ωB97M-V/SMD//B3LYP-D4 run on Si–N bond cleavage in Si(NH2)3-NHSiH3 (a silicon nitride cluster model) by OH⁻ with N(CH3)4⁺ in aqueous solution, associative mechanism, 3 additional explicit waters, preformed etchant complex at 1 mol/L (remark: this method missed its lab check) finished: electronic energy of the reactant complex relative to the isolated reactants = -43.7 kJ/mol, E_el(TS1, Si-O formation) − E_el(separated reactants) = 4.6 kJ/mol, E_el(INT1, adduct) − E_el(separated reactants) = -48.6 kJ/mol, electronic energy of the second saddle point (H transfer) relative to the separated-reactant asymptote = -34.8 kJ/mol, electronic energy change on forming the second intermediate (an adduct) from the isolated reactants = -67.9 kJ/mol, TS3 electronic energy (H transfer, vs. free reactants) = -8.6 kJ/mol
ωB97M-V/SMD//B3LYP-D4 run on aqueous cleavage of the Si-O bond of Si(C3H7)(OH)2-OSiH3 (a cluster model of a low-k film or a silane's monolayer) by F⁻, microsolvated by 3 extra waters, 1 mol/L etchant, associative route (remark: this method missed its lab check) finished: electronic energy of the reactant complex relative to the isolated reactants = -52.9 kJ/mol, E_el(TS1, Si-F formation) − E_el(separated reactants) = -23.6 kJ/mol, E_elec rel. to isolated reactants (INT, adduct) = -40.9 kJ/mol, ΔE_elec of the Si–O bond-breaking transition state TS2 vs. separated reactants = -16.9 kJ/mol, electronic energy of the post-reactive complex measured from the reactants at infinite separation = -36.2 kJ/mol
ωB97M-V/SMD//B3LYP-D4 run on neutral Si–Ge bond hydrolysis in SiH2F–GeH3 (SiGe cluster model) in water, microsolvated by 3 additional waters, in pure water, associative channel (remark: this method missed its lab check) finished: electronic energy of the reactant complex relative to the isolated reactants = -26.8 kJ/mol, electronic energy of the first transition structure (Si–O formation accompanied by 2 H transfers) measured from the reactants at infinite separation = 18.8 kJ/mol, E_el(INT1, adduct) − E_el(separated reactants) = 18.1 kJ/mol, ΔE_elec of the Si–Ge bond-breaking transition state TS2 vs. separated reactants = 33.3 kJ/mol, relative electronic energy of the second intermediate (bond cleaved, new group at the center, separated reactants set to zero) = 21.0 kJ/mol, electronic energy of the third transition state (2 hydrogen transfers) with respect to the isolated reactants = 31.6 kJ/mol
ωB97M-V/SMD//B3LYP-D4 run on O–O-preserving pathway for Hf–N cleavage by H2O2(aq) in a Hf(OH)3-NH2 cluster representing the oxidized surface of hafnium nitride, 3 additional explicit water molecules, 1 M etchant, pathway in which the metal first binds the incoming group (remark: this method missed its lab check; includes the metal's uptake of water; the metal may hold too few waters) finished: electronic energy of the reactant complex relative to the isolated reactants = -186.3 kJ/mol, E_el(TS1, Hf-O formation) − E_el(separated reactants) = -150.9 kJ/mol, ΔE_elec of Int1 (incoming non-aqua ligand coordinated to the metal, bond not yet cleaved) relative to infinitely separated reactants = -172.1 kJ/mol, relative electronic energy of TS2 (2 H transfers, separated reactants as zero) = -137.2 kJ/mol, electronic energy of the second reaction intermediate referenced to the free reactants (before bond cleavage, metal bearing a new non-water ligand) = -197.5 kJ/mol, electronic energy of the third transition state relative to the separated reactants (Hf-O forms and 2 H transfers) = -164.4 kJ/mol
ωB97M-V/SMD//B3LYP-D4 run on Br2-induced oxidation in water of the Ga–Sb linkage in a Ga(OH)2(H2O)–SbH2 cluster representing GaSb, 3 further explicit waters, etchant at 1 mol/L (remark: this method missed its lab check; includes the metal's uptake of water; the metal may hold too few waters) finished: electronic energy of the reactant complex relative to the isolated reactants = -36.4 kJ/mol, electronic energy of the post-reactive complex measured from the reactants at infinite separation = -340.3 kJ/mol
ωB97M-V/SMD//B3LYP-D4 run on Si-Ge bond oxidation in SiGe (modeled as a Si(GeH3)(OH)2-GeH3 cluster) by peracetic acid (PAA) in aqueous solution, reactants plus 3 explicit H2O, etchant conc. 1 M, multistep oxidative route (remark: this method missed its lab check) finished: electronic energy of the reactant complex relative to the isolated reactants = -48.3 kJ/mol, electronic energy of the first transition structure (Si–O formation accompanied by 2 H transfers) measured from the reactants at infinite separation = 12.5 kJ/mol, E_elec rel. to isolated reactants (INT, adduct) = 2.4 kJ/mol, electronic energy of the second transition state relative to the separated reactants (Ge-O forms, Si-Ge breaks and O-O breaks) = 7.3 kJ/mol, electronic energy of the post-reactive complex measured from the reactants at infinite separation = -528.0 kJ/mol
ωB97M-V/SMD//B3LYP-D4 run on Si(NH2)3–NHSi(CH3)3 + H2O (aqueous Si–N cleavage assisted by H3PO4, SiCN cluster model), microsolvated by 3 extra waters, 1 mol/L etchant, associative route (remark: this method missed its lab check) finished: electronic energy of the reactant complex relative to the isolated reactants = -87.1 kJ/mol, E_el(TS1, Si-O formation) − E_el(separated reactants) = -74.7 kJ/mol, E_el(INT1, adduct) − E_el(separated reactants) = -98.3 kJ/mol, relative electronic energy of TS2 (2 H transfers, separated reactants as zero) = -74.4 kJ/mol, electronic energy change on forming the second intermediate (an adduct) from the isolated reactants = -153.1 kJ/mol, TS3 electronic energy (H transfer, vs. free reactants) = -135.5 kJ/mol
ωB97M-V/SMD//B3LYP-D4 run on Si-O bond breaking by acid hydrolysis (H3O⁺, aqueous) in the Si(CH3)2F-OSiH3 cluster model of a low-dielectric-constant organosilicate, microsolvated by 3 extra waters, 1 mol/L etchant, associative route (remark: this method missed its lab check; probably too high, as the hydronium must stay beside the bond) finished: electronic energy of the reactant complex relative to the isolated reactants = -27.0 kJ/mol, electronic energy of the first transition structure (Si–O formation accompanied by 2 H transfers) measured from the reactants at infinite separation = 32.5 kJ/mol, electronic energy of the post-reactive complex measured from the reactants at infinite separation = -13.7 kJ/mol
ωB97M-V/SMD//B3LYP-D4 run on aqueous cleavage of the Si-O bond of Si(OH)2F-OSi(OH)3 (a cluster model of SiO2) by water (helped by acetic acid), microsolvated by 3 extra waters, 1 mol/L etchant, associative route (remark: this method missed its lab check) finished: electronic energy of the reactant complex relative to the isolated reactants = -75.1 kJ/mol, E_el(TS1, Si-O formation) − E_el(separated reactants) = -49.0 kJ/mol, E_el(INT1, adduct) − E_el(separated reactants) = -57.7 kJ/mol, relative electronic energy of TS2 (2 H transfers, separated reactants as zero) = -3.9 kJ/mol, electronic energy change on forming the second intermediate (an adduct) from the isolated reactants = -36.8 kJ/mol, electronic energy of the third transition state (Si–O bond breaking) with respect to the separated reactants = -26.3 kJ/mol
ωB97M-V/SMD//B3LYP-D4 run on aqueous cleavage of the Si-O bond of Si(OPO(OH)2)(OSiH3)2-OSiH3 (a cluster model of SiO2) by HF, microsolvated by 3 extra waters, 1 mol/L etchant, associative route (remark: this method missed its lab check) finished: electronic energy of the reactant complex relative to the isolated reactants = -58.3 kJ/mol, electronic energy of the first transition state (Si–F bond formation with hydrogen transfer) with respect to the isolated reactants = -39.5 kJ/mol, E_el(INT1, adduct) − E_el(separated reactants) = -63.3 kJ/mol, electronic energy of the second saddle point (H transfer) relative to the separated-reactant asymptote = -47.8 kJ/mol, electronic energy change on forming the second intermediate (an adduct) from the isolated reactants = -51.9 kJ/mol, electronic energy of the third transition state (Si–O bond breaking) with respect to the separated reactants = -46.7 kJ/mol
ωB97M-V/SMD//B3LYP-D4 run on Ga-O bond-breaking step in the aqueous HCl etching of In, Ga, Zn or Sn oxide (e.g. IGZO or ITO, modeled by the Ga(OH)2(H2O)-OSn(OH)3 cluster), 1 M pre-complexed etchant, +3 explicit H2O, new metal-ligand bond forms first (remark: this method missed its lab check; includes the metal's uptake of water; the metal may hold too few waters; forms with a further bridge, which can be much lower, were left out) finished: electronic energy of the reactant complex relative to the isolated reactants = -172.7 kJ/mol, electronic energy of the first transition state (Ga–Cl bond formation with hydrogen transfer) with respect to the isolated reactants = -145.0 kJ/mol, electronic energy change from separated reactants to the intermediate in which the metal has gained a ligand other than water and the bond is still intact = -182.5 kJ/mol, electronic energy of the post-reactive complex measured from the reactants at infinite separation = -166.3 kJ/mol
ωB97M-V/SMD//B3LYP-D4 run on reaction of F⁻(aq) with the low-k SiOCH model cluster Si(CH3)3-OSiH3 that breaks the Si–O bond, microsolvated by 3 extra waters, 1 mol/L etchant, associative route (remark: this method missed its lab check) finished: electronic energy of the reactant complex relative to the isolated reactants = -27.7 kJ/mol, E_el(TS1, Si-F formation) − E_el(separated reactants) = 16.1 kJ/mol, E_elec rel. to isolated reactants (INT, adduct) = 3.9 kJ/mol, ΔE_elec of the Si–O bond-breaking transition state TS2 vs. separated reactants = 8.8 kJ/mol, electronic energy of the post-reactive complex measured from the reactants at infinite separation = -3.0 kJ/mol
ωB97M-V/SMD//B3LYP-D4 run on Ge–Si bond oxidation in GeF3-SiH3 (SiGe model cluster) by aqueous HO2⁻, reactants plus 3 explicit H2O, etchant conc. 1 M, multistep oxidative route (remark: this method missed its lab check) finished: electronic energy of the reactant complex relative to the isolated reactants = -20.3 kJ/mol, electronic energy of the intermediate relative to the separated reactants (with the bond broken and nothing in its place) = -208.9 kJ/mol, electronic energy of the second transition state relative to the separated reactants (Ge-O forms and O-O breaks) = -125.5 kJ/mol, electronic energy of the post-reactive complex measured from the reactants at infinite separation = -594.4 kJ/mol
ωB97M-V/SMD//B3LYP-D4 run on reaction of H2SO4 with In(OH)2(H2O)–PH2 (model compound for InP) that cleaves the In–P linkage in aqueous solution, 1 M pre-complexed etchant, +3 explicit H2O, new metal-ligand bond forms first (remark: this method missed its lab check; includes the metal's uptake of water; the metal may hold too few waters) finished: electronic energy of the reactant complex relative to the isolated reactants = -167.3 kJ/mol, E_el(TS1, In-O formation) − E_el(separated reactants) = -149.8 kJ/mol, ΔE_elec of Int1 (incoming non-aqua ligand coordinated to the metal, bond not yet cleaved) relative to infinitely separated reactants = -174.3 kJ/mol, relative electronic energy of TS2 (2 H transfers, separated reactants as zero) = -67.6 kJ/mol, electronic energy of the second reaction intermediate referenced to the free reactants (before bond cleavage, metal bearing a new non-water ligand) = -145.1 kJ/mol, electronic energy of the third transition state (In–P bond breaking) with respect to the separated reactants = -110.8 kJ/mol
ωB97M-V/SMD//B3LYP-D4 run on aqueous cleavage of the In-O bond of In(OH)2(H2O)-OZn(OH)(H2O)2 (a cluster model of an oxide of In, Ga, Zn or Sn, such as IGZO or ITO) by HF with H3O⁺, 1 M pre-complexed etchant, +3 explicit H2O, new metal-ligand bond forms first (remark: this method missed its lab check; includes the metal's uptake of water; the metal may hold too few waters; forms with a further bridge, which can be much lower, were left out) finished: electronic energy of the reactant complex relative to the isolated reactants = -184.2 kJ/mol, E_el(TS1, In-F formation) − E_el(separated reactants) = -155.4 kJ/mol, ΔE_elec of Int1 (incoming non-aqua ligand coordinated to the metal, bond not yet cleaved) relative to infinitely separated reactants = -196.0 kJ/mol, relative electronic energy of TS2 (2 H transfers, separated reactants as zero) = -140.8 kJ/mol, electronic energy of the second reaction intermediate referenced to the free reactants (before bond cleavage, metal bearing a new non-water ligand) = -158.1 kJ/mol, electronic energy of the third transition state (In–O bond breaking) with respect to the separated reactants = -156.3 kJ/mol
ωB97M-V/SMD//B3LYP-D4 run on the aqueous cleavage of the B-O bond of B(OH)F-OSi(OH)3 (a cluster model of borosilicate glass) by water, 3 further explicit waters, in pure water, associative path (remark: this method missed its lab check) finished: electronic energy of the reactant complex relative to the isolated reactants = -45.0 kJ/mol, E_el(TS1, B-O formation) − E_el(separated reactants) = -39.1 kJ/mol, E_el(INT1, adduct) − E_el(separated reactants) = -60.7 kJ/mol, electronic energy of the second saddle point (H transfer) relative to the separated-reactant asymptote = -49.3 kJ/mol, electronic energy change on forming the second intermediate (an adduct) from the isolated reactants = -50.3 kJ/mol, TS3 electronic energy (H transfer, vs. free reactants) = -30.4 kJ/mol
ωB97M-V/SMD//B3LYP-D4 run on the aqueous cleavage of the Si-N bond of Si(NHSiH3)2(NH2)-NHSiH3 (a cluster model of silicon nitride) by H3PO4, 3 further explicit waters, etchant at 1 mol/L, associative path (remark: this method missed its lab check) finished: electronic energy of the reactant complex relative to the isolated reactants = -77.4 kJ/mol, E_el(TS1, Si-O formation) − E_el(separated reactants) = -66.0 kJ/mol, E_el(INT1, adduct) − E_el(separated reactants) = -103.9 kJ/mol, electronic energy of the second saddle point (H transfer) relative to the separated-reactant asymptote = -97.2 kJ/mol, electronic energy change on forming the second intermediate (an adduct) from the isolated reactants = -108.6 kJ/mol, electronic energy of the third transition state (Si–N bond breaking) with respect to the separated reactants = -87.0 kJ/mol
ωB97M-V/SMD//B3LYP-D4 run on aqueous oxidation of the Si-Si bond of Si(OH)-Si under the dimer of a nine-atom cage cut from Si(100) and capped with H (a cluster model of silicon) by H2O2, reactants plus 3 explicit H2O, etchant conc. 1 M, multistep oxidative route (remark: this method missed its lab check) finished: electronic energy of the reactant complex relative to the isolated reactants = -37.1 kJ/mol, electronic energy of the first transition state (Si–O bond formation with hydrogen transfer) with respect to the isolated reactants = 20.2 kJ/mol, E_elec rel. to isolated reactants (INT, adduct) = 16.1 kJ/mol, electronic energy of the second transition state relative to the separated reactants (Si-O forms, Si-Si breaks, O-O breaks and 3 H transfers) = 32.6 kJ/mol, electronic energy of the post-reactive complex measured from the reactants at infinite separation = -550.8 kJ/mol
ωB97M-V/SMD//B3LYP-D4 run on the aqueous cleavage of the Zn-O bond of Zn(OH)(H2O)2-OIn(OH)2(H2O) (a cluster model of an oxide of In, Ga, Zn or Sn, such as IGZO or ITO) by oxalic acid, 3 further explicit waters, etchant at 1 mol/L, a path on which the metal first binds the new group (remark: this method missed its lab check; includes the metal's uptake of water; the metal may hold too few waters; forms with a further bridge, which can be much lower, were left out) finished: electronic energy of the reactant complex relative to the isolated reactants = -144.2 kJ/mol, E_el(TS1, Zn-O formation) − E_el(separated reactants) = -130.0 kJ/mol, ΔE_elec of Int1 (incoming non-aqua ligand coordinated to the metal, bond not yet cleaved) relative to infinitely separated reactants = -158.1 kJ/mol, electronic energy of the second reaction intermediate referenced to the free reactants (before bond cleavage, metal bearing a new non-water ligand) = -184.5 kJ/mol, electronic energy of the post-reactive complex measured from the reactants at infinite separation = -148.2 kJ/mol
ωB97M-V/SMD//B3LYP-D4 run on reaction of HF with Ge(SiH3)(OH)2–SiH3 (model compound for SiGe) that cleaves the Ge–Si linkage in aqueous solution, microsolvated by 3 extra waters, 1 mol/L etchant, associative route (remark: this method missed its lab check) finished: electronic energy of the reactant complex relative to the isolated reactants = -41.4 kJ/mol, electronic energy of the first transition structure (Ge–F formation accompanied by 2 H transfers) measured from the reactants at infinite separation = -1.9 kJ/mol, E_el(INT1, adduct) − E_el(separated reactants) = -7.0 kJ/mol, ΔE_elec of the Ge–Si bond-breaking transition state TS2 vs. separated reactants = 92.0 kJ/mol, relative electronic energy of the second intermediate (bond cleaved, new group at the center, separated reactants set to zero) = 91.3 kJ/mol, electronic energy of the third transition state (2 hydrogen transfers) with respect to the isolated reactants = 100.4 kJ/mol
ωB97M-V/SMD//B3LYP-D4 run on aqueous-phase Ge–O hydrolysis of Ge(OH)3-OSi(OH)3, a cluster mimicking the oxide on SiGe, with H3O⁺ as the acid, microsolvated by 3 extra waters, 1 mol/L etchant, associative route (remark: this method missed its lab check; probably too high, as the hydronium must stay beside the bond) finished: electronic energy of the reactant complex relative to the isolated reactants = -58.7 kJ/mol, E_el(TS1, Ge-O formation) − E_el(separated reactants) = -37.1 kJ/mol, E_el(INT1, adduct) − E_el(separated reactants) = -44.8 kJ/mol, electronic energy of the second saddle point (H transfer) relative to the separated-reactant asymptote = -14.4 kJ/mol, electronic energy change on forming the second intermediate (an adduct) from the isolated reactants = -20.6 kJ/mol, ΔE‡_elec (separated reactants → TS3, Ge–O bond rupture with H transfer) = -15.7 kJ/mol
ωB97M-V/SMD//B3LYP-D4 run on aqueous SiH(SiH3)2-H + HF2⁻ reaction (Si-H cleavage, Si cluster model), no further explicit waters, etchant at 1 mol/L, associative path (remark: this method missed its lab check; with so few waters the separated reactants lie too high, so the etchant seems too reactive) finished: electronic energy of the reactant complex relative to the isolated reactants = -14.2 kJ/mol, E_el(TS1, Si-F formation) − E_el(separated reactants) = 36.0 kJ/mol, E_elec rel. to isolated reactants (INT, adduct) = 13.4 kJ/mol, electronic energy change from the separated reactants to the second transition state, in which the Si–H bond is cleaved and H is transferred = 30.9 kJ/mol, electronic energy of the post-reactive complex measured from the reactants at infinite separation = -84.9 kJ/mol
ωB97M-V/SMD//B3LYP-D4 run on Si–C bond-breaking reaction of Si(CH2SiH3)(OH)2-CH2SiH3 (a cluster modeling SiC or SiCO) with F⁻ in water, microsolvated by 3 extra waters, 1 mol/L etchant, associative route (remark: this method missed its lab check) finished: electronic energy of the reactant complex relative to the isolated reactants = -54.2 kJ/mol, E_el(TS1, Si-F formation) − E_el(separated reactants) = -16.4 kJ/mol, E_elec rel. to isolated reactants (INT, adduct) = -26.6 kJ/mol, relative electronic energy of transition state 2 (Si-C scission and H transfer, separated reactants as zero) = 74.6 kJ/mol, electronic energy of the post-reactive complex measured from the reactants at infinite separation = -118.4 kJ/mol
ωB97M-V/SMD//B3LYP-D4 run on OH⁻ attack on the germanium model cluster GeH(GeH3)2-H in water with cleavage of the Ge–H bond, no further explicit waters, etchant at 1 mol/L, direct path with no adduct (remark: this method missed its lab check; with so few waters the separated reactants lie too high, so the etchant seems too reactive) finished: electronic energy of the reactant complex relative to the isolated reactants = -7.6 kJ/mol, electronic energy of the intermediate (bond cleaved, new group on the center) relative to the separated reactants = 48.0 kJ/mol, electronic energy of the second saddle point (H transfer) relative to the separated-reactant asymptote = 56.9 kJ/mol, electronic energy of the post-reactive complex measured from the reactants at infinite separation = 2.2 kJ/mol
ωB97M-V/SMD//B3LYP-D4 run on H3O⁺-assisted hydrolysis of Si(OH)2F–OSiH3 (a cluster mimicking SiO2) at the Si–O bond in water, no further explicit waters, etchant at 1 mol/L, associative path (remark: this method missed its lab check; with so few waters the separated reactants lie too high, so the etchant seems too reactive) finished: electronic energy of the reactant complex relative to the isolated reactants = -32.9 kJ/mol, electronic energy of the first transition state (Si–O bond formation with hydrogen transfer) with respect to the isolated reactants = 36.2 kJ/mol, E_elec rel. to isolated reactants (INT, adduct) = 5.6 kJ/mol, ΔE_elec of the Si–O bond-breaking transition state TS2 vs. separated reactants = 45.2 kJ/mol, electronic energy of the post-reactive complex measured from the reactants at infinite separation = 6.1 kJ/mol
ωB97M-V/SMD//B3LYP-D4 run on reaction of SiHF2-H with F⁻ in water that breaks the Si–H bond, microsolvated by 3 extra waters, 1 mol/L etchant, associative route (remark: this method missed its lab check) finished: electronic energy of the reactant complex relative to the isolated reactants = -20.0 kJ/mol, E_elec rel. to isolated reactants (INT, adduct) = -84.5 kJ/mol, electronic energy of the second transition state relative to the separated reactants (Si-O forms, Si-H breaks and 3 H transfers) = 6.1 kJ/mol, electronic energy of the post-reactive complex measured from the reactants at infinite separation = -153.1 kJ/mol
ωB97M-V/SMD//B3LYP-D4 run on the aqueous cleavage of the Ge-H bond of GeH(GeH3)2-H (a cluster model of germanium) by HF2⁻, 2 further explicit waters, etchant at 1 mol/L, direct path with no adduct (remark: this method missed its lab check) finished: electronic energy of the reactant complex relative to the isolated reactants = -19.8 kJ/mol, electronic energy of the transition state relative to the separated reactants (Ge-F forms, Ge-H breaks and H transfer) = 91.4 kJ/mol, electronic energy of the post-reactive complex measured from the reactants at infinite separation = -10.5 kJ/mol
ωB97M-V/SMD//B3LYP-D4 run on Si–Ge bond cleavage in Si(SiH3)2(OH)-GeH3 (a cluster model of SiGe) by HF2⁻ in aqueous solution, microsolvated by 3 extra waters, 1 mol/L etchant, associative route (remark: this method missed its lab check) finished: electronic energy of the reactant complex relative to the isolated reactants = -42.3 kJ/mol, electronic energy of the first transition structure (Si–F formation accompanied by 2 H transfers) measured from the reactants at infinite separation = -14.1 kJ/mol, E_el(INT1, adduct) − E_el(separated reactants) = -25.1 kJ/mol, relative electronic energy of the second intermediate (bond cleaved, new group at the center, separated reactants set to zero) = -24.9 kJ/mol, TS3 electronic energy (H transfer, vs. free reactants) = -16.9 kJ/mol, electronic energy of the post-reactive complex measured from the reactants at infinite separation = -133.8 kJ/mol
ωB97M-V/SMD//B3LYP-D4 run on aqueous-phase reaction of HF2⁻ with Si(SiH3)F2-SiH3 (Si cluster model) that breaks the Si-Si bond, microsolvated by 3 extra waters, 1 mol/L etchant, associative route (remark: this method missed its lab check) finished: electronic energy of the reactant complex relative to the isolated reactants = -45.0 kJ/mol, E_el(INT1, adduct) − E_el(separated reactants) = -66.7 kJ/mol, electronic energy of the second transition state relative to the separated reactants (Si-F forms and H transfer) = -35.7 kJ/mol, electronic energy change on forming the second intermediate (an adduct) from the isolated reactants = -53.2 kJ/mol, electronic energy of the third transition state relative to the separated reactants (Si-Si breaks) = -19.3 kJ/mol, electronic energy of the third intermediate relative to the separated reactants (with the bond broken and a new group on the center) = -39.0 kJ/mol
ωB97M-V/SMD//B3LYP-D4 run on H3PO4-assisted hydrolysis of the Si–H bond of the silicon cluster model SiH(SiH3)2-H in aqueous solution, direct mechanism with no adduct intermediate, 3 additional explicit waters, etchant concentration 1 mol/L (remark: this method missed its lab check) finished: electronic energy of the reactant complex relative to the isolated reactants = -24.6 kJ/mol, electronic energy of the transition state relative to the separated reactants (Si-O forms, Si-H breaks and 4 H transfers) = 85.8 kJ/mol, electronic energy of the post-reactive complex measured from the reactants at infinite separation = -43.2 kJ/mol
ωB97M-V/SMD//B3LYP-D4 run on aqueous cleavage of the B-O bond of B(OH)2-OSi(OH)3 (a cluster model of borosilicate glass) by two HF, associative mechanism, 3 additional explicit waters, preformed etchant complex at 1 mol/L (remark: this method missed its lab check) finished: electronic energy of the reactant complex relative to the isolated reactants = -41.9 kJ/mol, electronic energy of the first transition state (B–F bond formation with hydrogen transfer) with respect to the isolated reactants = -16.7 kJ/mol, E_el(INT1, adduct) − E_el(separated reactants) = -56.2 kJ/mol, electronic energy of the second saddle point (H transfer) relative to the separated-reactant asymptote = -36.7 kJ/mol, electronic energy change on forming the second intermediate (an adduct) from the isolated reactants = -63.6 kJ/mol, electronic energy of the third transition state relative to the separated reactants (B-O breaks and 3 H transfers) = -30.6 kJ/mol
ωB97M-V/SMD//B3LYP-D4 run on the aqueous cleavage of the B-F bond of [B(OH)3-F]⁻ by OH⁻, 3 further explicit waters, etchant at 1 mol/L, dissociative path (remark: this method missed its lab check; continuum solvation is poor at so high a charge) finished: electronic energy of the reactant complex relative to the isolated reactants = -36.5 kJ/mol, electronic energy of the first transition state relative to the separated reactants (B-F breaks) = -10.8 kJ/mol, electronic energy of the intermediate relative to the separated reactants (with the bond broken and nothing in its place) = -45.2 kJ/mol, electronic energy of the second transition state relative to the separated reactants (B-O forms and H transfer) = -14.2 kJ/mol, electronic energy of the post-reactive complex measured from the reactants at infinite separation = -70.8 kJ/mol